Computed values

* one Ti atom on free-standing monolayer 1T-HfS2 with two S vacancies, one in each face and as close as they can be: r2SCAN+rVV10 (remark: not checked against measurements; the highest hop lies on one face, not in the crossing) barrier to pass through the sheet from where it lands 1.94 eV
* bare α-Al2O3 (0001) substrate, C atom (in CH3Ga; bonded to 3 H and Ga) of reacted GaMe3 (split into CH3Ga (on O) and 2 × CH3 (on Al)), coverage 0.73 per nm²: HSE06 ΔSCF on r2SCAN+rVV10 geometries (remark: its lab check passed, but had no case like this; other products may be lower) core-level C 1s binding energy (from the vacuum level of the adsorbate-free surface, calibrated to one measured line) 289.12 eV
* gas-phase reaction AlH(CH3)2 → Al(CH3) + CH4: ωB97M(2)//PBE0-D3(BJ) (remark: not checked against measurements) reaction enthalpy at 298 K 99.8 kJ/mol
* thermal Ru ALD recipe on Ru(0001) with Ru(CH2CHCH2)2(cycloocta-1,5-diene) dosed first and CH3CH(CH3)OH second, doses: 10 Pa for 2 s then 100 Pa for 10 s, with 5 s purges, cod: 1,5-cyclooctadiene: a mean-field microkinetic model on r2SCAN+rVV10//rev-vdW-DF2 (worse than guessing on published processes) (remark: this model missed its lab check; the model has no sink for the precursor's carbon, so any that stays limits growth; no growth of Ru, with solid C favoured; that may be false, as this functional puts deposition too far uphill) net Ru growth per cycle (100 °C) 0.00 atoms/nm², net Ru growth per cycle (200 °C) 0.00 atoms/nm², net Ru growth per cycle (300 °C) 0.00 atoms/nm², net Ru growth per cycle (400 °C) 0.00 atoms/nm²